DFT results

formula & symmetry & method & remark & ΔH_mix relative to Li2Pd3SN8 (R-3m) and Li2Pt3SN8 (R-3m) [meV per atom] \\
\hline
Li2Pd2PtSN8 & C2/m & RPBE & doubtful: it includes the strain energy of another functional's geometry & -7.210 \\